{"compound": "La6MoO12", "space_group": "R-3", "method": "hybrid DFT (HSE06)", "calculated direct gap Eg^dir [eV]": 3.93, "mass density [g/cm3]": 6.18, "energy above the convex hull of competing phases [meV/atom]": 17}